Simulation summary

Crystal; Case; Functional; Remark; Conduction electron group velocity as a fraction of the undoped band's at the filling level for one electron per dopant atom, corrected for folding by the dopant superlattice; Conduction-band spectral weight after unfolding, at the energy one electron per impurity atom would reach [%]; Contribution of silicon orbitals to the conduction band at the hypothetical Fermi surface for one electron per dopant [%]; Contribution of the replaced host atom to the conduction band before doping, at the Fermi level for one electron per dopant [%]
Zn2SnO4 (P4122) with Si on 12.5% of the Sn sites (1.5×10²¹ cm⁻³); periodic array of neutral dopants, at the undoped r2SCAN lattice, no spin-orbit coupling; LAK on r²SCAN geometries; not checked against measurements; 0.99; 97; 0.7; 2.8